Simulation summary

Within ωB97M-V//r²SCAN+rVV10, the etch step (*O)Si(OH)3 + H2O(g) + H2O(g) → *OH + H2O(g) + Si(OH)4(g) (H2O breaking the last Si-O back bond, with a second H2O as the proton's relay; once the site has reacted with 1 H2O) on amorphous SiO2 with 4.1 OH per nm² (at a site where one Si atom starts bonded to O at 1.61, O at 1.62, O at 1.63, O at 1.64 Å, 1.45 nm² cell) (remark: not checked against measurements; one patch of a glass that a learned potential made; one site of one small amorphous model; the surface is metastable, as it has a lower form) is found to have an initial-state coadsorption energy E_coads for both molecules (negative values indicate binding) of -1.26 eV, a ΔE_rxn (separated reactants → separated products) of 0.77 eV, a ΔE (separated reactants → separated products, best site) of 0.71 eV, an E(adsorbed products) − E(separated reactants) of -0.99 eV and a desorption energy (E_des) of both product molecules of 1.76 eV.